{"formula": "amorphous InGaZnO4 of low density (4.75 g/cm³)", "case": "In atom (neighbours O at 2.04, 2.09, 2.13, 2.19 and 2.22 Å; nearest metal Ga at 2.95 Å; 4.76 Å from the defect) at an O vacancy (charge +1; the missing O was bonded to 3 In; nearest metals In at 2.2 Å, In at 2.3 Å, In at 3.0 Å, Zn at 3.2 Å and In at 3.7 Å)", "xc": "LAK on r2SCAN geometries", "remark": "not checked against measurements; a learned potential made the glass; the isotropic part lacks core polarization; this form is never the stable one in HSE06", "isotropic ¹¹⁵In hyperfine coupling [MHz]": 176, "principal ¹¹⁵In hyperfine value (smallest in size) [MHz]": 173, "principal ¹¹⁵In hyperfine value (middle in size) [MHz]": 173, "principal ¹¹⁵In hyperfine value (largest in size) [MHz]": 181}
{"formula": "amorphous oxide with a metal composition of In:Ga:Zn = 4:1:1", "case": "In atom (neighbours O at 2.03, 2.19, 2.24, 2.31 and 2.39 Å; nearest metal Ga at 3.26 Å; 1.79 Å from the defect) at an O vacancy holding one H (charge 0; as H on metal; the missing O was bonded to 3 In and 1 Ga; nearest metals In at 1.8 Å, In at 1.9 Å, In at 2.5 Å, In at 3.3 Å and In at 3.4 Å)", "xc": "DFT-r2SCAN", "remark": "not checked against measurements; a learned potential made the glass; it may ionize in a larger cell; this method's Ga and In couplings were 30 to 70% too small in two measured radicals; the isotropic part lacks core polarization; this form is never the stable one in HSE06", "isotropic ¹¹⁵In hyperfine coupling [MHz]": 1588, "principal ¹¹⁵In hyperfine value (smallest in size) [MHz]": 1541, "principal ¹¹⁵In hyperfine value (middle in size) [MHz]": 1546, "principal ¹¹⁵In hyperfine value (largest in size) [MHz]": 1677}
{"formula": "amorphous oxide with a metal composition of In:Ga:Zn = 1:2:1", "case": "In atom (neighbours O at 2.05, 2.07, 2.21 and 2.46 Å; nearest metal Ga at 3.00 Å; 3.46 Å from the defect) with the most spin in its sphere at an O vacancy holding one H (charge 0; as H on metal; the missing O was bonded to 1 In and 2 Ga; nearest metals Ga at 1.9 Å, Ga at 1.9 Å, Zn at 3.0 Å, Ga at 3.1 Å and Ga at 3.2 Å)", "xc": "HSE06 on r2SCAN geometries", "remark": "not checked against measurements; a learned potential made the glass; this method's Ga and In couplings were 30 to 70% too small in two measured radicals; the isotropic part lacks core polarization; this form is never the stable one in HSE06", "isotropic ¹¹⁵In hyperfine coupling [MHz]": 5520, "principal ¹¹⁵In hyperfine value (smallest in size) [MHz]": 5430, "principal ¹¹⁵In hyperfine value (middle in size) [MHz]": 5434, "principal ¹¹⁵In hyperfine value (largest in size) [MHz]": 5695}
{"formula": "a-InZnO (In:Zn = 2:1)", "case": "In atom (neighbours O at 2.10, 2.12, 2.16, 2.18 and 2.41 Å; nearest metal In at 3.27 Å; 3.98 Å from the defect) at an O vacancy (charge +1; the missing O was bonded to 4 In; nearest metals In at 1.7 Å, In at 2.4 Å, In at 2.5 Å, In at 2.8 Å and Zn at 3.6 Å)", "xc": "HSE06 on r2SCAN geometries", "remark": "not checked against measurements; a learned potential made the glass; it may ionize in a larger cell; this method's Ga and In couplings were 30 to 70% too small in two measured radicals; the isotropic part lacks core polarization; this form is never the stable one in HSE06", "isotropic ¹¹⁵In hyperfine coupling [MHz]": 136, "principal ¹¹⁵In hyperfine value (smallest in size) [MHz]": 130, "principal ¹¹⁵In hyperfine value (middle in size) [MHz]": 131, "principal ¹¹⁵In hyperfine value (largest in size) [MHz]": 147}
{"formula": "amorphous oxide with a metal composition of In:Ga:Zn = 3:1:1", "case": "In atom (neighbours O at 2.11, 2.11, 2.18, 2.21 and 2.31 Å; nearest metal Zn at 3.07 Å; 1.97 Å from the defect) with the most spin in its sphere at an O vacancy (charge +1; the missing O was bonded to 3 In; nearest metals In at 2.0 Å, In at 2.1 Å, In at 2.3 Å, In at 3.3 Å and Ga at 3.6 Å)", "xc": "HSE06 on r2SCAN geometries", "remark": "not checked against measurements; a learned potential made the glass; it may ionize in a larger cell; this method's Ga and In couplings were 30 to 70% too small in two measured radicals; the isotropic part lacks core polarization; this form is never the stable one in HSE06", "isotropic ¹¹⁵In hyperfine coupling [MHz]": 1376, "principal ¹¹⁵In hyperfine value (smallest in size) [MHz]": 1333, "principal ¹¹⁵In hyperfine value (middle in size) [MHz]": 1339, "principal ¹¹⁵In hyperfine value (largest in size) [MHz]": 1456}
{"formula": "a-InZnO (In:Zn = 1:1)", "case": "In atom (neighbours O at 2.04, 2.05, 2.06 and 2.20 Å; nearest metal In at 3.05 Å; 2.26 Å from the defect) at an O vacancy (charge +1; the missing O was bonded to 4 In; nearest metals In at 2.1 Å, In at 2.3 Å, In at 2.4 Å, In at 2.4 Å and Zn at 3.3 Å)", "xc": "LAK on r2SCAN geometries", "remark": "not checked against measurements; a learned potential made the glass; it may ionize in a larger cell; the isotropic part lacks core polarization; this form is never the stable one in HSE06", "isotropic ¹¹⁵In hyperfine coupling [MHz]": 526, "principal ¹¹⁵In hyperfine value (smallest in size) [MHz]": 499, "principal ¹¹⁵In hyperfine value (middle in size) [MHz]": 501, "principal ¹¹⁵In hyperfine value (largest in size) [MHz]": 576}
{"formula": "a-InZnO (In:Zn = 1:5)", "case": "In atom (neighbours O at 2.11, 2.11, 2.12, 2.17 and 2.32 Å; nearest metal Zn at 2.89 Å; 2.74 Å from the defect) at interstitial H (charge 0; as H on metal; nearest metals Zn at 1.6 Å, Zn at 1.8 Å, In at 2.7 Å, Zn at 2.9 Å and Zn at 2.9 Å)", "xc": "LAK on r2SCAN geometries", "remark": "a learned potential made the glass; the structure isn't a minimum in HSE06; the isotropic part lacks core polarization; this form is never the stable one in HSE06", "isotropic ¹¹⁵In hyperfine coupling [MHz]": -55.5, "principal ¹¹⁵In hyperfine value (smallest in size) [MHz]": -53.7, "principal ¹¹⁵In hyperfine value (middle in size) [MHz]": -54.8, "principal ¹¹⁵In hyperfine value (largest in size) [MHz]": -57.9}
{"formula": "amorphous oxide with a metal composition of In:Ga:Zn = 1:1:2", "case": "In atom (neighbours O at 2.01, 2.11, 2.20, 2.25 and 2.26 Å; nearest metal Zn at 2.96 Å; 2.32 Å from the defect) at an O vacancy (charge +1; the missing O was bonded to 1 In, 1 Ga and 2 Zn; nearest metals Zn at 1.7 Å, Zn at 2.0 Å, In at 2.3 Å, Ga at 2.9 Å and Ga at 3.7 Å)", "xc": "LAK on r2SCAN geometries", "remark": "not checked against measurements; a learned potential made the glass; the isotropic part lacks core polarization; this form is never the stable one in HSE06", "isotropic ¹¹⁵In hyperfine coupling [MHz]": 24.0, "principal ¹¹⁵In hyperfine value (smallest in size) [MHz]": 6.0, "principal ¹¹⁵In hyperfine value (middle in size) [MHz]": 12.0, "principal ¹¹⁵In hyperfine value (largest in size) [MHz]": 55.0}
{"formula": "a-InGaO (In:Ga = 1:2)", "case": "In atom (neighbours O at 2.03, 2.07, 2.09 and 2.13 Å; nearest metal Ga at 3.00 Å; 2.09 Å from the defect) at an O vacancy (charge +1; the missing O was bonded to 2 In and 2 Ga; nearest metals Ga at 1.8 Å, In at 2.1 Å, In at 2.2 Å, Ga at 2.5 Å and Ga at 3.8 Å)", "xc": "DFT-r2SCAN", "remark": "not checked against measurements; a learned potential made the glass; this method's Ga and In couplings were 30 to 70% too small in two measured radicals; the isotropic part lacks core polarization; this form is never the stable one in HSE06", "isotropic ¹¹⁵In hyperfine coupling [MHz]": 297, "principal ¹¹⁵In hyperfine value (smallest in size) [MHz]": 274, "principal ¹¹⁵In hyperfine value (middle in size) [MHz]": 282, "principal ¹¹⁵In hyperfine value (largest in size) [MHz]": 335}
{"formula": "amorphous In-Ga-Zn oxide (In:Ga:Zn = 3:2:1)", "case": "In atom (neighbours O at 2.06, 2.10, 2.13, 2.14 and 2.36 Å; nearest metal In at 3.35 Å; 5.59 Å from the defect) at an O vacancy holding one H (charge 0; as H on metal; the missing O was bonded to 1 In, 1 Ga and 1 Zn; nearest metals Ga at 1.9 Å, In at 2.0 Å, Zn at 2.3 Å, In at 2.8 Å and Ga at 3.0 Å)", "xc": "DFT-r2SCAN", "remark": "not checked against measurements; a learned potential made the glass; it may ionize in a larger cell; this method's Ga and In couplings were 30 to 70% too small in two measured radicals; the isotropic part lacks core polarization; this form is never the stable one in HSE06", "isotropic ¹¹⁵In hyperfine coupling [MHz]": 116, "principal ¹¹⁵In hyperfine value (smallest in size) [MHz]": 115, "principal ¹¹⁵In hyperfine value (middle in size) [MHz]": 115, "principal ¹¹⁵In hyperfine value (largest in size) [MHz]": 119}
{"formula": "a-InGaO (In:Ga = 3:1)", "case": "metal with the most spin at an O vacancy (charge +1)", "xc": "LAK on r2SCAN geometries", "remark": "not checked against measurements; a learned potential made the glass; the isotropic part lacks core polarization; such forms are almost never the stable ones; most sites may ionize in a larger cell", "isotropic ¹¹⁵In hyperfine coupling (mean over 6 sites where that is In) [MHz]": 2463, "isotropic ¹¹⁵In hyperfine coupling (lowest of 6 sites where that is In) [MHz]": 881, "isotropic ¹¹⁵In hyperfine coupling (highest of 6 sites where that is In) [MHz]": 5667, "scatter (1σ) of the isotropic ¹¹⁵In hyperfine coupling (over 6 sites where that is In) [MHz]": 1712}
{"formula": "amorphous oxide with a metal composition of In:Ga:Zn = 4:2:3", "case": "In atom (neighbours O at 2.02, 2.06, 2.14, 2.15 and 2.25 Å; nearest metal In at 3.26 Å; 4.81 Å from the defect) at an O vacancy holding one H (charge 0; as H on metal; the missing O was bonded to 1 In, 1 Ga and 2 Zn; nearest metals In at 1.7 Å, In at 2.2 Å, In at 2.3 Å, Zn at 2.9 Å and Ga at 3.4 Å)", "xc": "LAK on r2SCAN geometries", "remark": "not checked against measurements; a learned potential made the glass; the isotropic part lacks core polarization; this form is never the stable one in HSE06", "isotropic ¹¹⁵In hyperfine coupling [MHz]": 68.9, "principal ¹¹⁵In hyperfine value (smallest in size) [MHz]": 66.4, "principal ¹¹⁵In hyperfine value (middle in size) [MHz]": 66.6, "principal ¹¹⁵In hyperfine value (largest in size) [MHz]": 73.7}
{"formula": "amorphous In-Ga-Zn oxide (In:Ga:Zn = 2:1:2)", "case": "In atom (neighbours O at 2.00, 2.05, 2.13 and 2.18 Å; nearest metal Zn at 3.15 Å; 2.49 Å from the defect) at an O vacancy (charge +1; the missing O was bonded to 1 In and 3 Zn; nearest metals Zn at 1.5 Å, Zn at 2.1 Å, In at 2.5 Å, Zn at 3.5 Å and Ga at 3.6 Å)", "xc": "HSE06 on r2SCAN geometries", "remark": "not checked against measurements; a learned potential made the glass; it may ionize in a larger cell; this method's Ga and In couplings were 30 to 70% too small in two measured radicals; the isotropic part lacks core polarization; this form is never the stable one in HSE06", "isotropic ¹¹⁵In hyperfine coupling [MHz]": 371, "principal ¹¹⁵In hyperfine value (smallest in size) [MHz]": 349, "principal ¹¹⁵In hyperfine value (middle in size) [MHz]": 353, "principal ¹¹⁵In hyperfine value (largest in size) [MHz]": 410}
{"formula": "amorphous In-Ga-Zn oxide (In:Ga:Zn = 1:3:6)", "case": "In atom (neighbours O at 2.05, 2.09, 2.14, 2.18 and 2.20 Å; nearest metal Zn at 2.92 Å; 5.15 Å from the defect) at an O vacancy (charge +1; the missing O was bonded to 1 In, 2 Ga and 1 Zn; nearest metals Ga at 1.7 Å, Zn at 2.2 Å, In at 2.6 Å, Ga at 2.8 Å and Ga at 3.1 Å)", "xc": "LAK on r2SCAN geometries", "remark": "not checked against measurements; a learned potential made the glass; the isotropic part lacks core polarization; this form is never the stable one in HSE06", "isotropic ¹¹⁵In hyperfine coupling [MHz]": 49.7, "principal ¹¹⁵In hyperfine value (smallest in size) [MHz]": 47.4, "principal ¹¹⁵In hyperfine value (middle in size) [MHz]": 48.0, "principal ¹¹⁵In hyperfine value (largest in size) [MHz]": 53.7}
{"formula": "a-InGaO (In:Ga = 1:5)", "case": "In atom (neighbours O at 2.06, 2.11, 2.15, 2.17 and 2.29 Å; nearest metal Ga at 3.15 Å; 2.58 Å from the defect) at an O vacancy (charge +1; the missing O was bonded to 1 In and 2 Ga; nearest metals Ga at 1.5 Å, Ga at 2.5 Å, In at 2.6 Å, In at 3.4 Å and Ga at 3.6 Å)", "xc": "LAK on r2SCAN geometries", "remark": "not checked against measurements; a learned potential made the glass; the isotropic part lacks core polarization; this form is never the stable one in HSE06", "isotropic ¹¹⁵In hyperfine coupling [MHz]": 104, "principal ¹¹⁵In hyperfine value (smallest in size) [MHz]": 99.0, "principal ¹¹⁵In hyperfine value (middle in size) [MHz]": 100, "principal ¹¹⁵In hyperfine value (largest in size) [MHz]": 113}
{"formula": "amorphous oxide with a metal composition of In:Ga:Zn = 2:1:1", "case": "In atom (neighbours O at 2.09, 2.14, 2.16, 2.17, 2.25 and 2.30 Å; nearest metal Zn at 2.91 Å; 4.92 Å from the defect) at an O vacancy (charge +1; the missing O was bonded to 2 In and 1 Ga; nearest metals In at 2.0 Å, In at 2.1 Å, Ga at 2.8 Å, Zn at 3.7 Å and Ga at 3.8 Å)", "xc": "HSE06 on r2SCAN geometries", "remark": "not checked against measurements; a learned potential made the glass; this method's Ga and In couplings were 30 to 70% too small in two measured radicals; the isotropic part lacks core polarization; this form is never the stable one in HSE06", "isotropic ¹¹⁵In hyperfine coupling [MHz]": 20.6, "principal ¹¹⁵In hyperfine value (smallest in size) [MHz]": 19.6, "principal ¹¹⁵In hyperfine value (middle in size) [MHz]": 19.8, "principal ¹¹⁵In hyperfine value (largest in size) [MHz]": 22.4}
{"formula": "amorphous In-Ga-Zn oxide (In:Ga:Zn = 3:1:2)", "case": "In atom (neighbours O at 2.07, 2.11, 2.12, 2.20 and 2.37 Å; nearest metal Zn at 3.02 Å; 2.43 Å from the defect) at an O vacancy (charge +1; the missing O was bonded to 4 In; nearest metals In at 1.9 Å, In at 2.2 Å, In at 2.3 Å, In at 2.4 Å and Ga at 3.4 Å)", "xc": "LAK on r2SCAN geometries", "remark": "not checked against measurements; a learned potential made the glass; it may ionize in a larger cell; the isotropic part lacks core polarization", "isotropic ¹¹⁵In hyperfine coupling [MHz]": 237, "principal ¹¹⁵In hyperfine value (smallest in size) [MHz]": 224, "principal ¹¹⁵In hyperfine value (middle in size) [MHz]": 226, "principal ¹¹⁵In hyperfine value (largest in size) [MHz]": 260}
{"formula": "a-InGaO (In:Ga = 2:1)", "case": "In atom (neighbours O at 2.10, 2.15, 2.19, 2.23, 2.25 and 2.27 Å; nearest metal Ga at 2.99 Å; 4.2 Å from the defect) at an O vacancy (charge +1; the missing O was bonded to 4 In; nearest metals In at 2.1 Å, In at 2.1 Å, In at 2.4 Å, In at 2.4 Å and Ga at 3.8 Å)", "xc": "HSE06 on r2SCAN geometries", "remark": "not checked against measurements; a learned potential made the glass; it may ionize in a larger cell; this method's Ga and In couplings were 30 to 70% too small in two measured radicals; the isotropic part lacks core polarization", "isotropic ¹¹⁵In hyperfine coupling [MHz]": 89.0, "principal ¹¹⁵In hyperfine value (smallest in size) [MHz]": 86.0, "principal ¹¹⁵In hyperfine value (middle in size) [MHz]": 87.0, "principal ¹¹⁵In hyperfine value (largest in size) [MHz]": 95.0}
{"formula": "amorphous oxide with a metal composition of In:Ga:Zn = 2:2:1", "case": "In atom (neighbours O at 2.10, 2.14, 2.15, 2.20, 2.20 and 2.62 Å; nearest metal Zn at 3.20 Å; 4.19 Å from the defect) at interstitial H (charge 0; as H on metal; nearest metals In at 2.3 Å, Ga at 2.3 Å, In at 2.4 Å, Ga at 2.4 Å and Ga at 2.9 Å)", "xc": "DFT-r2SCAN", "remark": "a learned potential made the glass; this method's Ga and In couplings were 30 to 70% too small in two measured radicals; the isotropic part lacks core polarization; this form is never the stable one in HSE06", "isotropic ¹¹⁵In hyperfine coupling [MHz]": 72.6, "principal ¹¹⁵In hyperfine value (smallest in size) [MHz]": 66.2, "principal ¹¹⁵In hyperfine value (middle in size) [MHz]": 67.1, "principal ¹¹⁵In hyperfine value (largest in size) [MHz]": 84.4}
{"formula": "amorphous oxide with a metal composition of In:Ga:Zn = 2:3:1", "case": "In atom (neighbours O at 2.02, 2.06, 2.07 and 2.09 Å; nearest metal In at 3.19 Å; 2.45 Å from the defect) at an O vacancy (charge +1; the missing O was bonded to 2 In and 2 Ga; nearest metals Ga at 1.8 Å, Ga at 2.1 Å, In at 2.2 Å, In at 2.5 Å and Zn at 3.3 Å)", "xc": "LAK on r2SCAN geometries", "remark": "not checked against measurements; a learned potential made the glass; the isotropic part lacks core polarization; this form is never the stable one in HSE06", "isotropic ¹¹⁵In hyperfine coupling [MHz]": 133, "principal ¹¹⁵In hyperfine value (smallest in size) [MHz]": 122, "principal ¹¹⁵In hyperfine value (middle in size) [MHz]": 124, "principal ¹¹⁵In hyperfine value (largest in size) [MHz]": 153}
{"formula": "a-InZnO (In:Zn = 1:3)", "case": "In atom (neighbours O at 2.09, 2.13, 2.14, 2.16 and 2.22 Å; nearest metal Zn at 2.96 Å; 4.01 Å from the defect) at interstitial H (charge 0; as H on metal; nearest metals Zn at 1.7 Å, Zn at 2.0 Å, Zn at 2.2 Å, Zn at 2.7 Å and Zn at 2.8 Å)", "xc": "LAK on r2SCAN geometries", "remark": "a learned potential made the glass; the structure isn't a minimum in HSE06; the isotropic part lacks core polarization; this form is never the stable one in HSE06", "isotropic ¹¹⁵In hyperfine coupling [MHz]": -43.7, "principal ¹¹⁵In hyperfine value (smallest in size) [MHz]": -40.2, "principal ¹¹⁵In hyperfine value (middle in size) [MHz]": -45.4, "principal ¹¹⁵In hyperfine value (largest in size) [MHz]": -45.5}